| Formula | Space group | Case | Theory | Remark | Result | expt. |
|---|---|---|---|---|---|---|
| orthorhombic tellurium(IV) oxide | Fdd2, no. 43 | +1% uniaxial strain along [010] | hybrid DFT (HSE06) | - | a 8.167 Å; lattice constant b 10.44 Å; lattice constant c 4.569 Å; theoretical density 5.442 g/cm³; nearest-neighbor distance averaged over all atoms 1.871 Å; smallest first-neighbour distance of oxygen 1.871 Å | unstrained TeO2 (P41212): density 5.9 g/cm³ |
| orthorhombic Ni2Ti | Cmcm, no. 63 | -1% uniaxial strain along [010] | r²SCAN+rVV10 | - | energy relative to the unstrained structure 0.701 meV per atom; uniaxial stress (tension positive) -1.726 GPa | - |
| monoclinic Mg2Ca2Sr2Sb2AsP | Cm, no. 8 | - | DFT-PBEsol | - | average volume per atom 27.8 Å³/atom | - |
| CrB-type YGe | - | +1.6% biaxial strain in the (001) plane | WC | - | DOS near EF (about ±0.2 eV) 0.503 states/eV per atom; mean Fermi velocity ⟨vF⟩ 4.546 10⁵ m/s | - |
| Li2CdGeSe2S2 | P1 | - | M06 | - | calculated Eg 3.85 eV | - |
| cubic CoTiCrSi | F-43m, no. 216 | on the lattice of CrMnCoSi | DFT-PBEsol | without LO-TO splitting | highest optical phonon frequency at Γ 379 1/cm | - |
| orthorhombic NiCoMn2Y2Ge4 | C222, no. 21 | - | DFT (r2SCAN) | - | DOS near EF (about ±0.2 eV) 0.418 states/eV per atom; near-EF spin polarization 4.09 %; largest single-site spin moment (m_max) 3.580 μB | - |
| tetragonal Ti3HfN4 | I4/mmm, no. 139 | - | MACE-MPA-0 (machine-learned potential) | - | formation energy -1.77 eV/atom | - |
| ZrO2 | P42/nmc | +3% uniaxial strain along [100], other dimensions held | DFT-PBEsol | - | energy relative to the unstrained structure 10.40 meV per atom; uniaxial stress (tension positive) 10.19 GPa | - |
| tetragonal BeCN2 | I-4m2, no. 119 | - | DFT-PBEsol | - | elastic stiffness c33 465.3 GPa; elastic stiffness c44 8.11 GPa; Poisson's ratio (Hill) 0.368 | - |
| rhombohedral TiAl2MgO6 | R3, no. 146 | - | mBJ | - | calculated direct gap Eg,dir 4.718 eV | - |
| orthorhombic Si4GeSn3 | Pmm2, no. 25 | +0.8% biaxial strain in the (010) plane | DFT (r2SCAN) | - | maximum distance from Si to its first-shell neighbors 2.601 Å; out-of-plane strain normal to (010) -0.376 % | - |
| CsRbK2ZnP2 | R3m | - | r²SCAN+D4 | - | directionally averaged hole effective mass (harmonic mean) 1.627 mₑ | - |
| rhombohedral B4N2PAs | R3m, no. 160 | +2.4% uniaxial strain along [11-20] | SevenNet-l3i5 (machine-learned potential) | - | lowest zone-centre optic mode frequency (negative when imaginary) 136.3 1/cm | - |
| MoPt2-type Pt2V | - | +2% biaxial strain in the (001) plane | hybrid DFT (HSE06) | - | lowest zone-centre optic mode frequency (negative when imaginary) 103.9 1/cm | - |
| MgZnS2 | I-42d | at 1 GPa | DFT-PBEsol | - | lowest zone-centre optic mode frequency (negative when imaginary) 95.30 1/cm; average electronic part of the relative permittivity 5.014; direction-averaged n(0) 2.239; refractive index difference ne − no 0.017 | - |